Calculated properties

Within PBEsol, Ru48Al12O40 (amorphous) (quenched from the melt) (remark: its elements have begun to separate, so it may depend on the cell's size; a learned potential made the glass) is found to have a shortest Al–Al distance of 2.56 Å, a shortest Al–O nearest-neighbor distance of 1.70 Å, a shortest Al–Ru nearest-neighbor distance of 2.83 Å, a shortest O–O distance of 2.31 Å, a shortest O–Ru nearest-neighbor distance of 1.81 Å and a shortest Ru–Ru distance of 2.30 Å.
Within r2SCAN, K interstitial in a-W36Si14N50 (relaxed from the largest voids, site-averaged) (remark: a learned potential made the glass) is found to have a Bader charge of K at the saddle point of the lowest-barrier hop of 0.70 e, a volume of the Bader basin of K at the easiest hop's saddle of 14.8 Å3, a local moment on the K atom at the top of the lowest migration barrier of 0 Bohr magnetons and a nearest-neighbour distance of K at the saddle point of the lowest-barrier hop of 2.34 Å.
Within rev-vdW-DF2, the reaction Ru(EtCp)2* → Ru(cyclo[C(CHCH3)CHCHCHCH])(EtCp)* + H* on Al-terminated RuAl(100) precovered with 22.3 Ru per nm² (1.61 nm² surface supercell) (remark: this method missed its lab check on clean surfaces' barriers; the search may have missed a lower arrangement of the layer) is found to have an E_TS relative to the gas-phase reactant of -5.24 eV.
GaMe3 adsorbed on bare anatase TiO2(001) (intact molecule, surface coverage 0.78 nm^-2) was studied in HSE06-D3//r²SCAN+rVV10 (remark: not checked against measurements; partly dissociated, with a bond stretched by over 18%; the real surface's reconstruction is left out; the surface is metastable, as it has a lower form; a bond of the surface opens), where its ΔE_ads (negative means binding) equals -2.00 eV.
Within ωB97X-D3(BJ), CrO2Cl2 + BCl3 → CrO(BCl2O)Cl3 (addition, gas phase) is found to have a Hirshfeld charge on Cr in the product of 0.68 e and a Hirshfeld charge on B in the product of 0.21 e.
Mo substituting for Si (Mo_Si) in 4H-silicon carbide (4H structure, defect on Si_k with net charge +1 and 1 unpaired electron, carrier scattering not included, mean over crystal directions) was studied in PBEsol (partly with r²SCAN force constants) + T-matrix and Boltzmann transport (remark: the same calculation in r2SCAN missed its lab check on dopants that give free carriers; the defect's scattering is probably a little low; leaves out scattering by the defect's spin or reorientation; rough, as it's largely extrapolated to long waves; rough, as its electronic state depends on the k-points; the force constants are rough; sensitive to a small gap between the defect's levels), where its lattice part of the thermal conductivity at room temperature with 1 × 10²¹ defects per cm³ equals 53.6 W/m·K.
A C atom (in C4H11O2Si; bonded to 2 H, O and C; one of 2 alike) of the adsorbed product of the step O-Si(OEt)3* → O-SiH(OEt)2* + MeCH=O (earlier: Si(OEt)4 binds at O-H and loses OEt as EtOH) on α-cristobalite SiO2(101) with 4.9 single silanols per nm² (coverage 0.61 per nm²) was studied in HSE06 ΔSCF on r²SCAN+rVV10 geometries (remark: its lab check passed, but had no case like this; the product may have lower forms), where its C 1s core-level binding energy (CLBE, from the surface's pre-adsorption vacuum level, aligned to one measured peak) equals 292.42 eV.
An O atom (bonded to 2 In and 1 Zn; 3.88 Å from the defect) at interstitial H (charge -1; as a hydroxyl; nearest metals In at 2.5 Å, In at 2.5 Å, Zn at 2.5 Å, In at 2.6 Å and In at 2.7 Å) in amorphous indium gallium zinc oxide with an atomic ratio of In:Ga:Zn = 5:1:3 was studied in LAK on r²SCAN geometries (remark: such values missed their lab check; a learned potential made the glass; it may ionize in a larger cell; metals trap two of the electrons, and in HSE06 such forms are almost never as stable as charge +1; includes a lasting rearrangement of the glass), where its ¹⁷O quadrupolar coupling constant C_Q equals 4.27 MHz.
Within HSE06, a Si dangling bond (backed by two C and one N) with added SH near the interface of nitrided SiO2 on 4H-SiC(11-20) (0.7 Å on the 4H-SiC side of interface 2) (remark: one site in one model) is found to have an integrated spin density in charge state +1 of 1 Bohr magnetons and a Hirshfeld spin on the main spin-bearing atom, S, q = +1 of 0.27 Bohr magnetons.
β-Ga2O3 (C2/m) with Tl on 1.67% of the Ga sites (6.3×10²⁰ cm⁻³) (periodic array of neutral dopants, site beside 6 O, at the undoped r2SCAN lattice, site symmetry m) was studied in r2SCAN (remark: not checked against measurements; another form is close in energy, and other methods may prefer it), where its average Tl nearest-neighbor distance equals 2.214 Å, its shortest distance from Tl to an atom in its first coordination shell equals 2.139 Å, its d_max(Tl–NN) equals 2.295 Å, its deviation of the thallium position from the ideal site equals 0.12 Å, its average nearest-neighbor distance of the replaced atom in the undoped crystal equals 1.998 Å and its mean linear strain ε_lin if the fixed-cell constraint were released equals 0.256 %.
Within harmonic transition-state theory on r²SCAN+rVV10//rev-vdW-DF2, the reaction MoCp2Cl2* → MoCpCl2* + (Cp)* on Mo(110) precovered with 14.3 Al per nm² (1.75 nm² surface supercell) (remark: the same calculation in rev-vdW-DF2 missed its lab check on clean surfaces' barriers; only an estimate, as no saddle converged; may be too fast, as any rise to the separated fragments isn't counted) is found to have a log10 of the forward rate coefficient in s⁻¹ at 200 °C of 4.2, a log10 of the forward rate coefficient in s⁻¹ at 300 °C of 5.7, a log10 of the forward rate coefficient in s⁻¹ at 400 °C of 6.7 and a log₁₀ of the surface reaction probability per collision from the gas phase at 300 °C of 0.0.
A C atom (in C2H5; bonded to 2 H and C, and to 3 Co of the surface) of the adsorbed product of the step ZnEt2 → ZnEt* + Et* on pristine Co(0001) (adsorbed at a surface density of 1.19 × 10¹⁴ per cm²) was studied in r²SCAN on r²SCAN+rVV10 geometries (remark: the product may have lower forms), where its net Bader charge of the carbon atom in the ground state equals -0.41 e, its C Bader charge (core-hole state, incl. hole charge) equals -1.18 e and its gain in QTAIM electron population of the adsorbate due to the core hole (exaggerates the charge transfer) equals 0.70.
the reaction Al(CH3)2Cl2* → Al(CH3)Cl2* + CH3* on Al-terminated Ni2Al3(10-11) was studied in harmonic transition-state theory on RPBE//rev-vdW-DF2, where its log10 of the forward rate coefficient in s⁻¹ at 200 °C equals 4.9, its log10 of the forward rate coefficient in s⁻¹ at 300 °C equals 6.1, its log10 of the forward rate coefficient in s⁻¹ at 400 °C equals 6.9 and its 300 °C reverse rate constant per site at unit coverages, log10(k/s⁻¹) equals 0.0.
An O atom (bonded to 4 In; 2.71 Å from the defect) at interstitial H (charge -1; as a hydroxyl; nearest metals In at 2.3 Å, In at 2.6 Å, In at 2.7 Å, In at 2.9 Å and In at 3.0 Å) in amorphous In2O3 was studied in r2SCAN (remark: such values missed their lab check; a learned potential made the glass; metals trap two of the electrons, and in HSE06 such forms are almost never as stable as charge +1; includes a lasting rearrangement of the glass), where its ¹⁷O quadrupolar coupling constant C_Q equals -2.40 MHz and its electric-field-gradient (EFG) asymmetry η equals 0.25.
An O atom (bonded to 2 In, 1 Ga and 1 Zn; 3.12 Å from the defect) at an O vacancy (charge +2; the missing O was bonded to 3 In and 1 Ga; nearest metals Ga at 2.3 Å, In at 2.6 Å, In at 2.6 Å, In at 2.6 Å and Zn at 2.7 Å) in amorphous indium gallium zinc oxide with an atomic ratio of In:Ga:Zn = 4:1:1 was studied in HSE06 on r²SCAN geometries (remark: such values missed their lab check; a learned potential made the glass), where its ¹⁷O quadrupolar coupling constant C_Q equals -2.46 MHz.
Within r²SCAN+rVV10, the reaction W(CO)6 → W(CO)5* + CO* (dissociative adsorption) on bare Nb(110) surface (surface cell area 1.23 nm²) (remark: the saddle covers only a later part of the step; the saddle may be that of another motion) is found to have a transition-state Bader charge of the reacting Nb atom of 0.65 e, a transition-state Bader charge of the reacting W atom of 1.44 e and a transition-state Bader charge of the reacting C atom of -0.36 e.
Within r²SCAN on HSE06 geometries, Zn substituting for Ga next to F in an interstitial position (Zn_Ga–F_i) in gallium nitride (GaN) (charge -1, spin 1/2, about Cs symmetry, nucleus: F with 1 Zn at 1.96 Å, 1 N at 2.19 Å and 2 Ga at 2.20 Å, part of the defect, 2.19 Å from the atom with the most spin) (remark: in a test radical the isotropic part was over 25% off the all-electron value) is found to have an a_iso(¹⁹F) of 269 MHz and a ¹⁹F axial hyperfine parameter (A∥ − a_iso)/2 of 146 MHz.
Within rev-vdW-DF2, the reaction Ni(PF3)* → Ni* + PF3* on Ni/Si-terminated NiSi(010) (axes b < a < c) (remark: this method puts whole depositions too far uphill) is found to have a reaction energy relative to isolated adsorbed species, without coadsorbate interactions of 0.45 eV.
the reaction Ru(acac)2(CO)2* → Ru(acac)(CO)2* + acac* on Ru/Si-terminated CsCl-type RuSi(110) (acac: acetylacetonate) was studied in harmonic transition-state theory on r²SCAN+rVV10//rev-vdW-DF2 (remark: the same calculation in rev-vdW-DF2 missed its lab check on barriers; DFT didn't follow the whole path), where its log10 of the forward rate coefficient in s⁻¹ at 300 °C equals 8.1 and its log10 of the forward rate coefficient in s⁻¹ at 400 °C equals 9.0.
Within r²SCAN + T-matrix and Boltzmann transport, Sb substituting for Zn (Sb_Zn) in zinc oxide (ZnO) (q = +2, S = 1/2, no electron-phonon scattering, defect density 1e20 cm⁻³, orientational average) (remark: this method missed its lab check on dopants that give free carriers; the defect's scattering is probably a little low; leaves out scattering by the defect's spin or reorientation) is found to have a loss of lattice thermal conductivity (LTC) at room temperature of 61 % and an extra thermal resistivity at room temperature of 32 m K/kW.
an O vacancy near the interface of HfO2/SiO2 on Si(001) (model 2) (3.7 Å into the amorphous HfO2 from interface 3, the second interface of SiO2 with HfO2, at a site bonded to 3 Hf) was studied in HSE06 (remark: one site in one model; a metastable level; this method missed its lab check; includes rebonding), where its offset ΔQ of the potential energy minima in the configuration coordinate diagram, +1/0 equals 6.8 amu^½ Å.
Within HSE06 on r²SCAN geometries, an O atom (bonded to 3 In and 1 Zn; 3.03 Å from the defect) at interstitial H (charge -1; as a hydroxyl; nearest metals Zn at 2.1 Å, Zn at 2.4 Å, In at 2.7 Å, In at 2.8 Å and In at 2.9 Å) in indium zinc oxide (amorphous, 2 In per 1 Zn) (remark: such values missed their lab check; a learned potential made the glass; it may ionize in a larger cell; metals trap two of the electrons, and in HSE06 such forms are almost never as stable as charge +1) is found to have a ¹⁷O quadrupolar coupling constant C_Q of 1.97 MHz.
Within r²SCAN+rVV10+SOC, isolated arsenic adatom on an unsupported 2H-MoS2 monolayer (remark: the same atoms are lower as another defect; such values missed their lab check) is found to have an ε(0/+) − E_v of 0.43 eV, an E_c − ε(0/+) of 1.30 eV, a (+1/0) transition level referenced to vacuum of -5.70 eV, an ε(−/0) − E_v of 1.75 eV, an E_c − ε(−/0) of -0.02 eV and a (0/-1) transition level referenced to vacuum of -4.38 eV.
Within ωB97M-V/SMD//B3LYP-D4, NH4⁺-assisted cleavage by F⁻ of the Ge–Si bond in a GeH(SiH3)(OH)-SiH3 cluster representing SiGe in water (direct reaction with 1 M pre-associated etchant without forming an adduct, 3 extra explicit solvent waters) (remark: this method missed its lab check; no saddle was found, so a constrained structure stands in for it) is found to have an electronic energy of TS1 relative to separated reactants, Ge–F forming and Ge–Si breaking of 81.3 kJ mol⁻¹.
an interstitial fluorine impurity just beneath the (100) face of tungsten (1.2 F atoms/nm², lowest-energy site within 2.15 Å below the surface) was studied in r²SCAN+rVV10 on rescaled rev-vdW-DF2 geometries (remark: the same calculation in rev-vdW-DF2 missed its lab check on pure metals), where its absorption energy E_abs of F referenced to HF(g) − 1/2 H2(g) (negative when exothermic) equals 4.85 eV and its E_rel with respect to F_ads equals 6.75 eV.
Within PBEsol ΔSCF on r²SCAN+rVV10 geometries, an S atom (in a molecule with no bond to the surface; bonded to H and C) of intact adsorbed HexSH on Ru(0001) with one fcc-bound H atom per top-layer Ru atom (adsorbed at a surface density of 0.99 × 10¹⁴ per cm²) (remark: its lab check passed, but had no case like this) is found to have a S 2p3/2 core-level binding energy relative to E_F (calibrated against one experimental peak) of 162.85 eV.
Within HSE06 on r²SCAN geometries, an In atom (bonded to 5 O; 3.61 Å from the defect) at an O vacancy (charge +2; the missing O was bonded to 2 Ga and 1 Zn; nearest metals Ga at 2.5 Å, Zn at 2.7 Å, Ga at 2.7 Å, Ga at 2.9 Å and Ga at 3.1 Å) in amorphous indium gallium zinc oxide with an atomic ratio of In:Ga:Zn = 1:2:1 (remark: such values missed their lab check, which had only other elements; a learned potential made the glass) is found to have a nuclear quadrupole interaction constant C_Q(¹¹⁵In) of -110 MHz.
Within ωB97M-V/SMD//B3LYP-D4, water-induced Si-O bond cleavage of the Si(CH2NH2)(OH)2-OSiH3 cluster (low-k film or silane monolayer model) in aqueous solution (associative mechanism, in pure water, 3 extra water molecules treated explicitly) (remark: this method missed its lab check) is found to have a reactant complex (RC) electronic energy relative to infinitely separated reactants of -57.9 kJ mol⁻¹, an E_el(TS1) − E_el(separated reactants) for Si–O bond formation with H transfer of -10.0 kJ mol⁻¹, a relative electronic energy of the adduct intermediate (separated reactants set to zero) of -56.9 kJ mol⁻¹, an E_el(TS2, Si–O cleavage) − E_el(separated reactants) of -27.7 kJ mol⁻¹ and a product complex (PC) electronic energy relative to infinitely separated reactants of -55.3 kJ mol⁻¹.
Within r²SCAN ΔSCF, a Hf atom (bonded to 7 O at 2.04 to 2.50 Å; bonded to the added O; 3.2 Å into the amorphous HfO2 from the electrode's outer plane) at interstitial O (1.4 Å outside the electrode's outer plane) in a stack of amorphous HfO2 capacitor with W(110) electrodes and 6.2 excess O atoms per nm² (remark: atoms' shifts narrowly missed their lab check; one small model of the interface; the stack has a lower, rebuilt form; a final state screened by an electron from the metal, up to 1 eV under the poorly screened one; the oxide's binding energies are probably too high) is found to have a Hf 4f XPS binding energy difference (solid vs. Fermi level minus gas-phase HfF4 vs. vacuum level) of -7.98 eV.
An ordered monolayer of the carboxylic acid C12H22O2 (R-COOH → RCOO* + H*, R = undec-10-enyl, H* on a surface anion) on bare rutile SnO2(110) (3.11 molecules per nm², 2 per cell) was studied in rev-vdW-DF2 (remark: not checked against measurements; sensitive to the slab's thickness), where its monolayer formation energy per molecule from the uncoated substrate and the vapor (negative values favorable) equals -3.07 eV and its monolayer formation energy per unit area from the uncoated surface and the gas (negative if favourable) equals -9.6 eV/nm².
Within HISS, a near-interface hydrogen interstitial in Al2O3/4H-SiC(0001) (2.5 Å into the 4H-SiC from interface 2, the C face, (000-1), of 4H-SiC against Al2O3, bonded to 1 C + 1 Si at charge +1, bonded to 1 C at charge -1) (remark: one site in one model; the same calculation in HSE06 missed its lab check) is found to have a +1/-1 trap level above the valence band edge of 4H-SiC of 2.24 eV.
Within HSE06-D3(BJ)//r²SCAN+rVV10, the reaction N-AlEt2* + NH3 + NH3 → N-AlEt(NH2)* + C2H6 + NH3 (co-reactant's ligand exchange; following N-H* + AlEt3 → N-AlEt2* + C2H6; the grafted Al is bonded to one N and two NH2 of the surface) on β-Si3N4(0001) with 6.0 NH2 and 6.0 NH per nm² (1.50 nm² cell) (remark: not checked against measurements) is found to have an overall reaction energy ΔE (isolated reactants → isolated products) of -0.50 eV, a ΔE from infinitely separated reactants to infinitely separated products for the best of the sites tested of -1.18 eV, an energy of the adsorbed products relative to the separated reactants, prior to desorption of -1.07 eV and a ΔE_des of both gas products of 0.57 eV.